Calculated properties

At the r2SCAN+rVV10 level, the reaction B-O + H2S → B-SH + H-O of one molecule with one B-O bond in BPSG dielectric containing three boron and two phosphorus atoms per 14 silicon atoms (represented by Si₂₈B₆P₄O₇₅) (one scissile bond (1.37 Å, chosen for a low TS), attacked B center bound to 3 O, leaving-group O to 1 B and 1 Si at 118° to the scissile bond) (remark: barely checked against measurements; the glass is a bond-switching model; probably about 0.2 eV too low, to judge by coupled cluster on molecules; the attacked bond doesn't fully break; a higher saddle may lie on the way) shows a transition state energy E_TS (referenced to the free gas and pristine glass) of 1.00 eV and an activation barrier ΔE‡ referenced to the molecule's most stable precursor state at the bond of 1.50 eV.
According to DFT-HSE06, a vacant Ga site near the interface of Al₂O₃ on a GaAs(001) substrate with Ga termination (interface 1 (Al₂O₃ on the upper cation-terminated (001) face of GaAs), 3.2 Å into GaAs, bonded to 4 As) (remark: one site in one model; the defect moves or rebonds away from this site) has a net spin magnetic moment in charge state +2 of 1 μ_B, a R_min(As-As) across the vacancy (charge +2) of 2.55 Å and a Hirshfeld spin on the main spin-bearing atom, As, q = +2 of 0.21 μ_B.
According to DFT-HSE06, a single Cl-for-O substitution in a low-density model of amorphous InGaZnO₄ at 5.53 g/cm³ (O site with Ga, Zn and In neighbors at 1.85, 1.93 and 2.14 Å in the pristine host, Fermi level at the CBM, relative to ½Cl₂ and ½O₂) (remark: a learned potential made the glass; not checked against measurements; one site in one model; includes a lasting rearrangement of the glass) has a charged-state formation energy (q = +1) of 0.87 eV.
At the PBEsol on r2SCAN geometries level, a Bi(Si) center in Pd₂Si in No. 189 (lowest-energy inequivalent site) (remark: not checked against measurements) shows a defect formation energy of dissolved Bi, chemical potentials fixed by bulk Bi and bulk Si of 1.91 eV.
According to binary-encounter-Bethe (BEB) theory on G0W0 levels//ωB97X-D3(BJ), gaseous SnMe(NMe2)3 (name: tris(dimethylamido)(methyl)tin) (remark: not checked against measurements) has an electron-impact total ionization cross section (TICS) at 50 eV of 32.3 Å², an electron-impact total ionization cross section (TICS) at 70 eV of 33.9 Å², an electron-impact total ionization cross section (TICS) at 100 eV of 32.7 Å², an electron-impact total ionization cross section (TICS) at 200 eV of 25.6 Å², an electron-impact total ionization cross section (TICS) at 500 eV of 14.8 Å² and an electron-impact total ionization cross section (TICS) at 1000 eV of 8.93 Å².
At the RPBE level, 6-atom Zn nucleus on a Ta(110) substrate (best structure from the search, no reaction with the substrate) (remark: the same calculation in r2SCAN+rVV10 missed its lab check; a much lower form may have been missed; a cluster changed between flat and heaped in this method) shows a binding energy per atom relative to isolated adatoms (positive = bound) of 0.00 eV, an energy to remove one atom from the cluster as an isolated adatom of -0.03 eV, an excess energy per atom relative to the bulk metal of -0.44 eV, a cluster binding energy per atom with respect to atoms in vacuum (> 0 if bound) of 1.18 eV, a ΔE of fission into supported clusters of size 4 and 2 of -0.03 eV and a ΔE of fission into supported clusters of size 3 and 3 of -0.02 eV.
According to DFT-r2SCAN, a Tc(Al) center in α-Al₂O₃ in No. 167 (net spin moment: 3 μB for charge +1, 2 μB for charge 0) (remark: such values missed their lab check) has an emission linewidth at 0 K for electron capture by the +1 charge state of 0.72 eV and an emission linewidth at 0 K for hole capture by the 0 charge state of 0.71 eV.
At the PBEsol on r2SCAN+rVV10 geometries level, an unsupported (101̄0) nanosheet of 6 cation layers taken from the wurtzite polymorph of AlN (P6_3mc) (3×2, bare, 1 Y for Al per cell (92 Å²), dopants in the topmost cation layer) (remark: not checked against measurements) shows a solution energy (taking up rock-salt YN and giving off wurtzite AlN) of -0.155 eV per Y and a vacuum-level offset of the doped film minus that of the undoped film (dopant-side face relative to the opposite face) of -0.83 eV.
According to BEEF-vdW on rescaled rev-vdW-DF2 geometries, a single Ta_N substitution 4.3 Å below the (100) surface of TiN (optimized geometry has Ta off its nominal site) (remark: the same calculation in rev-vdW-DF2 missed its lab check on pure metals) has a defect formation energy of substitutional Ta at N site, referenced to elemental solid Ta and gaseous NH₃ minus 3/2 H₂ of 10.98 eV.
According to DFT-r2SCAN, (100) cleavage of BeTe in No. 216 (fracture surfaces ending in Be and Te layers respectively, originally 1.42 Å apart) has a rigid decohesion energy at an opening of 0.15 Å of 0.057 J m⁻², a rigid decohesion energy at an opening of 0.3 Å of 0.214 J m⁻², a rigid decohesion energy at an opening of 0.45 Å of 0.447 J m⁻², a rigid decohesion energy at an opening of 0.6 Å of 0.734 J m⁻², a rigid decohesion energy at an opening of 0.8 Å of 1.169 J m⁻² and a rigid decohesion energy at an opening of 0.95 Å of 1.514 J m⁻².
According to PBEsol ΔSCF on HSE06 geometries, an N atom (bonded to 3 Si at 1.71 to 1.75 Å; 2.8 Å from the defect's centre; 6.4 Å into the amorphous Si3N4 from the other interface) at an N vacancy (charge +1; 6.2 Å into the amorphous Si3N4 from the interface) in a stack of SiO₂-on-Si₃N₄ structure (remark: atoms' shifts narrowly missed their lab check; one small model of the interface) has a N 1s BE shift vs. the same atom without the defect of 0.30 eV, a N 1s core-level shift in the initial-state approximation, with respect to the same atom in the absence of the defect of 0.44 eV and a N 1s chemical shift due to final-state effects, relative to the same atom in the defect-free system of -0.14 eV.
At the LAK on r2SCAN geometries level, an O atom (bonded to 3 In; 2.66 Å from the defect) at interstitial H (charge +1; as a hydroxyl; nearest metals Zn at 2.5 Å, In at 2.6 Å, In at 2.6 Å, In at 3.0 Å and Zn at 3.2 Å) in In-Zn-O in the amorphous phase (In:Zn at. ratio 5:1) (remark: such values missed their lab check; a learned potential made the glass) shows a nuclear quadrupole coupling constant C_Q of ¹⁷O of 4.75 MHz.